DFT results

[SevenNet-l3i5 (machine-learned potential)] Cs2Au2I3Br3 in Fmm2: formation energy = -0.9 eV per atom
[DFT-r2SCAN] HfTa2ZrSi4 in Pmm2: density of states within about 0.4 eV of the Fermi level = 0.437 states/eV per atom
[HSE06@PBE] t-hafnia, (100)-oriented surface, 7.2 Å film: computed band gap = 5.5 eV [experiment: bulk HfO2 (monoclinic, P21/c): band gap 5.8 eV]
[DFT-PBE] SrPtIn2 in Cmcm, (001)-oriented surface, 8.0 Å film: work function = 3.6 eV
[r2SCAN+D3(BJ)] TlGaSeTe in R3m, two-dimensional (2D) nanosheet, 1 layer: computed smallest direct gap = 1.647 eV
[DFT (LDA)] CdBiO2Cl in P21/m, two-dimensional (2D) nanosheet, 1 layer: ionization potential = 7.1 eV
[DFT (LDA)] TaWS4 in P-6m2, Sb substituting for S (next to 3 W), 1 in 16 (remark: doubtful: it includes the strain energy of another functional's geometry): substitution energy = 2.6 eV
[PET-OMat-S (machine-learned potential)] ZrTiO4 (zirconium titanate) in I-4m2, (100)-oriented surface, 3.9 Å film: surface energy = 0.6 J/m²
[PBEsol+D3(BJ)] Cd2STe in P3m1, neutral Va_{S} defect, under -0.75% of biaxial strain in the (0001) plane (on the ordered crystal's own axes), 36-atom cell, from the pure elements (remark: doubtful: it includes the strain energy of another functional's geometry): formation energy = 3.1 eV
[DFT (LDA)] ScNi2Si2 in I4/mmm, neutral Ni_{Si} defect, 25-atom cell, from the pure elements (remark: doubtful: it includes the strain energy of another functional's geometry): formation energy = 1.7 eV
[DFT-PBEsol] Sc3AlN4 in Pmmm, neutral Sc vacancy (site 1 of 2), under +0.75% of biaxial strain in the (100) plane ({110} on the underlying cubic axes), 32-atom cell, from the pure elements: formation energy = 9.5 eV
[DFT-PBEsol] In4GaSb5 in Imm2, (100)-oriented surface, 6.8 Å film: electron affinity = 4.5 eV